monoclinic La3Ag4In2 [C2/m] by r²SCAN → colour CIELAB (L*) 80, colour CIELAB (a*) 0.00, colour CIELAB (b*) 11, colour CIELAB (C*) 11
monoclinic KPbFe2Br8 [C2/m] by r2SCAN+U+rVV10 → field gradient Vzz (K) -1.41 ×10²¹ V/m², field gradient's asymmetry (K) 0.37, quadrupole coupling size (K) 2.05 MHz, highest NQR line (K) 1.05 MHz, field gradient Vzz (Pb) 5.85 ×10²¹ V/m², field gradient's asymmetry (Pb) 0.74
orthorhombic ZrPdSb [Pnma] by r²SCAN → unscreened plasma energy of free electrons 2.52 eV, least unscreened plasma energy over polarisations 2.06 eV, lowest plasmon 17.03 eV, sunlight absorbed by an opaque piece 50 %, daylight through a 10 nm film 25 %, width of hyperbolic range 0.00 eV
monoclinic Sn2P5O15 [Pc] by r²SCAN → energy of formation -2.10 eV per atom
triclinic SrEuNbVO6 [P1] by HSE → calculated band gap 0.57 eV
LaZrS3 [Cmcm] by r²SCAN → states at the Fermi level per eV per atom of its element (La 5d) 0.20, states at the Fermi level per eV per atom of its element (La 4f) 0.12, states at the Fermi level per eV per atom of its element (Zr 4d) 0.93, states at the Fermi level per eV per atom of its element (S 3p) 0.046
Pd8Si2Te [C2/m] by r²SCAN → mean Bader basin volume (Pd) 16.2 Å³, mean Bader basin volume (Si) 9.9 Å³, mean Bader basin volume (Te) 20.7 Å³
RbCr3F9 [P6/mmm] by r2SCAN+U → interband ε2 (0.5 eV) 0.01, interband ε2 (0.75 eV) 1.3, interband ε2 (1 eV) 2.1, interband ε2 (1.25 eV) 1.0, interband ε2 (1.5 eV) 0.27, interband ε2 (2 eV) 0.06
trigonal BiFeIrO6 [P-31c] by r2SCAN+U → log moment slope with log volume 0.12, hydrostatic bulk modulus 157 GPa
monoclinic K3Sc2NpS6 [C2/m] by HSE → calculated least direct gap 1.86 eV
trigonal Mn2PdO6 [P-31m] by r2SCAN+U+rVV10 → bulk over shear modulus 1.55, longitudinal sound speed 5.17 km/s, transverse sound speed 3.04 km/s, mean sound speed 3.37 km/s, Debye temperature 455 K, minimum lattice thermal conductivity 1.3 W/(m K)
hexagonal MgAg2In [P63/mmc] by r²SCAN → states at the Fermi level per eV per atom of its element (Ag 4d) 0.034, states at the Fermi level per eV per atom of its element (In 5s) 0.043, states at the Fermi level per eV per atom of its element (In 5p) 0.46